At the r2SCAN + a Boltzmann size-effect model level, D019 MoIr3 ((10-10) surface orientation, [0001] transport direction, no grain boundaries, purely diffuse surface scattering) (remark: not checked against measurements; its bulk resistivity comes from a calculation that missed its lab check) shows a thin-film resistivity at 295 K and 5 nm thickness of 20.1 μΩ-cm, a thin-film resistivity at 295 K and 10 nm thickness of 17.4 μΩ-cm and a thin-film resistivity at 295 K and 20 nm thickness of 15.8 μΩ-cm.
At the r2SCAN + a Boltzmann size-effect model level, CsCl-type LuPd (space group Pm-3m) ((110) top surface, current in that plane and perpendicular to [001], single crystal with fully diffuse surfaces) (remark: not checked against measurements; its bulk resistivity comes from a calculation that missed its lab check) shows a thin-film resistivity at 295 K and 5 nm thickness of 19.7 μΩ-cm, a thin-film resistivity at 295 K and 10 nm thickness of 13.7 μΩ-cm and a thin-film resistivity at 295 K and 20 nm thickness of 10.5 μΩ-cm.
At the PBEsol + a Boltzmann size-effect model level, SrPt3Al2 (space group P6/mmm, No. 191) (no grain boundaries, completely diffuse surface scattering, orientation average) (remark: not checked against measurements; its bulk resistivity comes from a calculation that missed its lab check; the lattice has imaginary phonons at 295 K in one or more functionals) shows a thin-film resistivity at 295 K and 5 nm thickness of 47.1 μΩ-cm, a thin-film resistivity at 295 K and 10 nm thickness of 33.7 μΩ-cm, a thin-film resistivity at 295 K and 20 nm thickness of 26.5 μΩ-cm and a thin-film resistivity at 295 K and 50 nm thickness of 22.0 μΩ-cm.
At the r2SCAN + a Boltzmann size-effect model level, L11 PtCu ((10-10) single crystal, in-plane transport perpendicular to [-12-10], fully diffuse surface scattering (p = 0)) (remark: not checked against measurements; its bulk resistivity comes from a calculation that missed its lab check) shows a thin-film resistivity at 295 K and 5 nm thickness of 21.9 μΩ-cm, a thin-film resistivity at 295 K and 10 nm thickness of 13.6 μΩ-cm and a thin-film resistivity at 295 K and 20 nm thickness of 9.19 μΩ-cm.